Simulation summary

Ni4Pt4Cu (I4/mmm) was studied in EAM (force field), where its Θ_D (elastic) equals 268.1 K.
Zr2IrPtSi2 (Pmn2_1, no. 31) was studied in DFT-PBEsol, where its Θ_D (elastic) equals 430.3 K.